HSE06 with spin–orbit coupling gives p-type carriers in CaIn₂F₈ (C2/m) (remark: The holes are so heavy that they may hop rather than move in bands, which the calculation assumes) a S (300 K, doping 1e+18 cm⁻³) of 819 μV K⁻¹, a S (300 K, doping 1e+19 cm⁻³) of 621 μV K⁻¹, a S (300 K, doping 1e+20 cm⁻³) of 423 μV K⁻¹ and a S (300 K, doping 1e+21 cm⁻³) of 227 μV K⁻¹.

r2SCAN with spin–orbit coupling gives negative charge carriers (e⁻) in half-Heusler HfIrBi (F4̄3m) (remark: The undoped crystal's own electrons and holes change the coefficient by 10 μV/K or more up to 10¹⁹ per cm³ at 300 K, up to 10¹⁹ at 600 K and up to 10¹⁹ at 900 K, and the second set's often at heavier doping and lower temperature too. Those values hang on the gap, and on giving electrons and holes the same relaxation time. HSE06 gives these bands no gap) a highest power factor normalised by the relaxation time at 300 K of 1.2 ×10¹⁰ W/(m K² s), a highest power factor normalised by the relaxation time at 600 K of 3.9 ×10¹⁰ W/(m K² s) and a highest power factor normalised by the relaxation time at 900 K of 8.4 ×10¹⁰ W/(m K² s).

r2SCAN predicts that Ba₃CaRu₂O₉ (P3̄m1) has a specific heat (300 K) of 0.389 J g⁻¹ K⁻¹.

r2SCAN+U gives CaLaCrSnO₆ (Pc) a formation energy from the elements of -2.86 eV/atom.